First-principles data

PET-OMAD-S (machine-learned potential) run on NbP in P-6m2 finished: total-energy difference E − E_I41md = 4.98 meV atom⁻¹